{"formula": "rhombohedral Ba2AuP", "sg": "R3m, No. 160", "xc": "r²SCAN+D4", "mean electron effective mass [electron masses]": 0.43}
{"formula": "cubic Ti3Ge", "sg": "Pm-3n, No. 223", "xc": "SCAN", "reflectance at 589 nm [%]": 58.29, "refractive index at 589 nm": 2.335, "extinction coefficient at 589 nm": 3.357, "refractive index at 193 nm": 2.023, "extinction coefficient at 193 nm": 2.527}
{"formula": "tetragonal Ca2RuO4", "sg": "I4/mmm, No. 139", "xc": "r2SCAN meta-GGA", "reflectance at 589 nm [%]": 5.703, "refractive index at 589 nm": 1.585, "extinction coefficient at 589 nm": 0.203, "refractive index at 193 nm": 2.645, "extinction coefficient at 193 nm": 0.938}
{"formula": "Zr2Ni12Si7", "sg": "P-3", "xc": "AM05", "density of states within about 0.4 eV of the Fermi level [states/eV per atom]": 0.536}